Calculated properties

KCaAs (space group P4/nmm, tetragonal) was studied in r²SCAN, where its calculated band gap equals 1.92 eV.